Nb₃B₃C [Cmcm, no. 63] / r2SCAN / plasma energy ħω_p: 3.97 eV / square root of the mean-square Fermi velocity: 5.35 ×10⁵ m/s / figure of merit ρ0λ: 17.6 ×10⁻¹⁶ Ω m² / minimum plasma frequency: 2.47 eV / maximum Drude plasma frequency: 4.56 eV / resistivity × MFP along the best axis: 13.4 ×10⁻¹⁶ Ω m²
ZrNiSb [Pnma, no. 62] / r2SCAN / plasma energy ħω_p: 2.80 eV / square root of the mean-square Fermi velocity: 3.36 ×10⁵ m/s / figure of merit ρ0λ: 21.7 ×10⁻¹⁶ Ω m² / minimum plasma frequency: 2.33 eV / maximum Drude plasma frequency: 3.39 eV / resistivity × MFP along the best axis: 15.6 ×10⁻¹⁶ Ω m²
Pd₅Pt₂Zn₂ [Cc, no. 9] / r2SCAN / plasma energy ħω_p: 2.16 eV / square root of the mean-square Fermi velocity: 1.61 ×10⁵ m/s / figure of merit ρ0λ: 20.3 ×10⁻¹⁶ Ω m² / minimum plasma frequency: 1.81 eV / maximum Drude plasma frequency: 2.41 eV / resistivity × MFP along the best axis: 17.3 ×10⁻¹⁶ Ω m²
ThAsS [P4/nmm] / r2SCAN / plasma energy ħω_p: 5.21 eV / square root of the mean-square Fermi velocity: 8.58 ×10⁵ m/s / figure of merit ρ0λ: 16.9 ×10⁻¹⁶ Ω m² / minimum plasma frequency: 1.52 eV / maximum Drude plasma frequency: 6.29 eV / resistivity × MFP along the best axis: 12.0 ×10⁻¹⁶ Ω m²